Calculated properties

- amorphous mixed oxide of indium, gallium and zinc in the atomic proportions 1:4:1, O atom (bonded to 2 Ga and 1 Zn; 3.05 Å from the defect) at an O vacancy (charge +2; the missing O was bonded to 2 Ga and 1 Zn; nearest metals Ga at 2.1 Å, Ga at 2.4 Å, Ga at 2.8 Å, Ga at 3.0 Å and Zn at 3.2 Å): HSE06 on r2SCAN geometries (remark: such values missed their lab check; a learned potential made the glass) electric quadrupole coupling constant C_Q of the O-17 nucleus 6.02 MHz
- cleavage of SiH₂I₂* into SiHI₂* and H* on the (111) face of Ni/Si-terminated NiSi predosed with 1.3 iPr-amd per square nanometre, 1.54 nm² cell, iPr-amd: N,N'-diisopropylacetamidinate: r2SCAN+rVV10//rev-vdW-DF2 (remark: the same calculation in rev-vdW-DF2 missed its lab check on clean surfaces' barriers; the top lies below the separated reactants or products) reverse activation energy relative to the separately adsorbed products 1.34 eV
- 4H-SiC(000-1), with one H on each top C atom, after replacing 1.0 H per nm² by Cl, reaction H(surface) + HCl(g) → Cl(surface) + H2(g), 0.98 nm² cell: RPBE//r2SCAN+rVV10 (remark: r2SCAN+rVV10 missed its lab check on metals; on the hexagonally stacked one of this polytype's two terraces) mean energy of reaction for building up this coverage from zero 0.95 eV
- gaseous GaMe2(OEt), name: ethoxodimethylgallium: binary-encounter-Bethe (BEB) theory on Hartree-Fock orbitals with an ωB97M-V threshold (remark: this method missed its lab check) peak total electron-impact ionisation cross-section 15.7 Å²
- GaF₃(011̄2) with one added GaF₃ unit, reaction Ga* + 3 F* + 3 HCOOH(g) → Ga(HCOO)3(g) + 3 HF(g) at the added Ga atom (originally bonded to 6 F), lateral cell area of 2.01 nm²: r2SCAN+rVV10 (remark: this method missed its lab check on which materials etch) net reaction energy per atom removed 2.27 eV
- cubic yttrium oxide, F_O, total magnetic moment 0 μB for q = +1 and 1 μB for q = 0: r2SCAN + one-dimensional multiphonon theory with HSE06 coupling (remark: from an extrapolated curve; such values missed their lab check badly, and real capture can be far faster) direct multiphonon electron capture cross-section at 300 K, charge state +1 6.6e-15 cm²
- the reaction Ru(acac)3* → Ru(acac)2* + acac* on Ru(0001) precovered with 5.7 CO per nm², 1.59 nm² cell, acac: acetylacetonate: harmonic transition-state theory on r2SCAN+rVV10//rev-vdW-DF2 (remark: the same calculation in rev-vdW-DF2 missed its lab check on clean surfaces' barriers; the path may rise further; only an estimate, as no saddle converged; may be too fast, as any rise to the separated fragments isn't counted) log10 of the forward rate constant in s⁻¹ at 200 °C 1.4, log10 of the forward rate constant in s⁻¹ at 300 °C 3.3, log10 of the forward rate constant in s⁻¹ at 400 °C 4.7
- amorphous mixed oxide of indium, gallium and zinc in the atomic proportions 1:3:6, Zn atom (bonded to 4 O; 3.01 Å from the defect) at interstitial H (charge -1; as a hydroxyl; nearest metals Zn at 2.4 Å, In at 2.6 Å, Ga at 2.6 Å, Ga at 2.6 Å and Zn at 2.7 Å): LAK on r2SCAN geometries (remark: such values missed their lab check; a learned potential made the glass; metals trap two of the electrons, and in HSE06 such forms are almost never as stable as charge +1) ⁶⁷Zn NMR quadrupolar coupling parameter C_Q 19.0 MHz
- BN (space group F-43m), recoiling N atom, bonded to 4 B, 184-atom cell at 0 K, kicked along [0.17 -1 0.01], 48° from pointing at a bonded neighbour, on a line that passes 0.6 Å from the N atom 3.6 Å ahead, one trajectory after a recoil of 29.7 eV: RPBE on r2SCAN geometries (remark: not checked against measurements) total formation energy of the relaxed residual defects 15.24 eV
- non-crystalline Ga-Zn oxide of metal composition Ga:Zn = 5:1, O atom (bonded to 1 Ga and 2 Zn; 3.96 Å from the defect) at an O vacancy holding one H (charge -1; as H on metal; the missing O was bonded to 3 Ga; nearest metals Ga at 1.6 Å, Ga at 1.7 Å, Ga at 2.1 Å, Ga at 3.2 Å and Ga at 3.6 Å): LAK on r2SCAN geometries (remark: such values missed their lab check; a learned potential made the glass; metals trap two of the electrons) electric quadrupole coupling constant C_Q of the O-17 nucleus 4.53 MHz
- a single Mn adatom at a B step (with a triangular microfacet) of Pd(111): transition-state theory on RPBE with PBEsol's prefactor (remark: the same calculation in r2SCAN+rVV10 missed its lab check on barriers; the slab's magnetism may be an artefact) on-terrace surface-diffusion hopping rate per path at 25 °C 3.6e+10 s⁻¹, on-terrace surface-diffusion hopping rate per path at 100 °C 8.3e+10 s⁻¹
- amorphous SiO₂ with 4.1 F/nm², ligand transfer F* + B(CH3)3 → CH3* + BF(CH3)2, which hands CH3 to a top Si atom (originally bonded to 3 O and 1 F), lateral cell area of 1.45 nm²: ωB97M-V//r2SCAN+rVV10 with a CCSD(T) cluster correction (remark: r2SCAN+rVV10 missed its lab check on barriers; one patch of a glass that a learned potential made; the surface is metastable, as it has a lower form) E(TS) − E(adsorbed state) 2.19 eV, ETS − E_separated reactants 1.70 eV, barrier for the reverse step, starting from the adsorbed products 2.32 eV, overall barrier height with desorption, max(Ej − Ei) for state j after state i 2.19 eV
- clean surface of Al₂O₃ in the amorphous phase, N atom (bonded to 2 C, and to Al of the surface) of intact adsorbed pyridine, areal coverage of 0.90 per square nanometer: r2SCAN+rVV10 (remark: one small patch, and a learned potential made the glass; a bond of the surface opens) r(N-C) 1.35 angstrom, interatomic distance of the N-Al bond (adsorbate to substrate) 2.00 angstrom, vertical distance above the highest heavy atom of the adsorbate-free surface 0.6 angstrom
- wurtzite gallium nitride, Fe_Ga–S_N center, charge 0, spin 2, about Cs symmetry, nucleus: Ga with 4 N at 1.92 to 1.97 Å, 2.88 Å from the atom with the most spin, mean of 2 alike: HSE06 hybrid DFT ⁶⁹Ga quadrupolar coupling constant CQ 5.14 MHz, EFG asymmetry parameter η 0.17, ∫(ρ↑ − ρ↓) dV over the atom's Voronoi cell 0.004 electrons, atomic s spin population ρs (PAW sphere) 0.001 electrons, d-orbital spin population in the atom's PAW sphere 0.003 electrons
- m-HfO₂(001) (hydroxylated, 7.6 bridging OH per nm²), ordered monolayer of the silanetriol C10H7F17O3Si (O-H* + R-Si(OH)3 → O-Si(OH)2R* + H2O, R = 1H,1H,2H,2H-perfluorodecyl), 1-molecule cell, 3.79 molecules/nm²: r2SCAN+rVV10 on rev-vdW-DF2 geometries (remark: this kind of calculation missed its lab check; such changes were mostly too negative; the silanes aren't cross-linked) work function shift ΔΦ on coating (vacuum-level step, excluding band bending) 1.30 eV
- zircon (ZrSiO₄), Mo_Zr: DD-RSH-CAM PL band width W(300 K) for electron capture by the +1 state 0.87 eV